Calculations on the tetragonal MgTaNbO6 (001) surface (P-421m) (9.2 Å thick) with DFT-HSE06 yield a computed lowest direct band-gap energy E_dir of 3.308 eV.
Calculations on the (11-20) surface of Pb3S2Se (P-3m1) (8.4 Å film) with DFT-PBE yield a computed lowest direct band-gap energy E_dir of 1.297 eV.
Calculations on the hexagonal ZnS (10-10) surface (6.5 Å thick) with DFT-HSE06 yield a computed lowest direct band-gap energy E_dir of 3.682 eV. In experiments on bulk ZnS (2H, P63mc), the band gap is 3.91 eV (2 K, gap at Gamma).
With DFT-PBE, we obtain for Li4CdP2 (R-3m) a computed lowest direct band-gap energy E_dir of 1.376 eV.
Calculations on the trigonal CdHgZn2S4 (11-20) surface (P3m1) (5.9 Å thick) with HSE06@PBE yield a computed lowest direct band-gap energy E_dir of 3.023 eV.
With DFT-PBEsol, we obtain for the trigonal CaCd2Sb2 (10-11) surface (P-3m1) (10.6 Å thick) a computed lowest direct band-gap energy E_dir of 0.739 eV.
Calculations on rhombohedral ScGeBiTe4 (R3m) with rev-vdW-DF2 yield a computed lowest direct band-gap energy E_dir of 0.807 eV.
With PBE0@PBE, we obtain for orthorhombic K3Cl2Br (Immm) a computed lowest direct band-gap energy E_dir of 6.559 eV.
Calculations on the corundum-type In2O3 (0001) surface (R-3c) (4.8 Å thick) with HSE06@PBE yield a computed lowest direct band-gap energy E_dir of 2.659 eV. In experiments on bulk In2O3 (cubic, Ia-3), the band gap is 2.8 eV.
With DFT-PBEsol, we obtain for the (100) surface of Zn5S3Te2 (C2) (17.8 Å film) a computed lowest direct band-gap energy E_dir of 1.155 eV.
With DFT-HSE06, we obtain for a sheet of WMo2S6 (Cm) (1 layer) a computed lowest direct band-gap energy E_dir of 2.215 eV.
Calculations on the chalcopyrite CdGeP2 (110) surface (I-42d) (6.1 Å thick) with revPBE yield a computed lowest direct band-gap energy E_dir of 0.598 eV. In the lab, CdGeP2 (chalcopyrite, I-42d) shows a band gap of 1.72 eV (300 K, direct, undoped).
With HSE06@PBE, we obtain for the (110) surface of Li2ClBr (P4/mmm) (16.0 Å film) a computed lowest direct band-gap energy E_dir of 6.508 eV.
Calculations on a free-standing 2D crystal of monoclinic BiSbTe3 (C2/m) (1 ML) with HSE06@PBE yield a computed lowest direct band-gap energy E_dir of 1.421 eV.
Calculations on the (11-20) surface of PbSnSTe (R3m) (4.4 Å film) with HSE06@PBE yield a computed lowest direct band-gap energy E_dir of 1.923 eV.
Calculations on t-ZrO2 with PBE0@PBE yield a computed lowest direct band-gap energy E_dir of 6.869 eV. Experiment gives ZrO2 (tetragonal, P42/nmc) a smallest direct gap of 5.87 eV (film, nanostructure, 5 nm layers in Al2O3 nanolaminate, Al2O3 absorption subtracted, optical transmission and reflection).